First-principles data

Mo3V (No. 225) | RPA@r²SCAN | mixing energy relative to Mo and V in the Im-3m structure -84.80 meV per atom